Crystal, Space group, Functional, Remark, Density of states within about 0.4 eV of the Fermi energy [states/eV per atom]
Bi3Se3O, P63/m, HSEsol, doubtful, 0.269